| formula | space group | functional | result |
|---|---|---|---|
| rhombohedral ordered Ba0.8Sr0.2Te | R-3m | r2SCAN+rVV10 | nearest neighbours (Sr–Te) 3.38 Å; nearest neighbours (Ba–Te) 3.50 Å |
| rhombohedral RhScBa3O6 | R-3c | r2SCAN | nearest neighbours (Rh–O) 2.08 Å; nearest neighbours (Sc–O) 2.15 Å; nearest neighbours (Ba–O) 2.63 Å |
| α-manganese tetrafluoride | - | r2SCAN+U | nearest neighbours (Mn–F) 1.70 Å |
| cubic PtBiSe | P2_13 | r2SCAN | nearest neighbours (Pt–Se) 2.65 Å; nearest neighbours (Bi–Pt) 2.75 Å |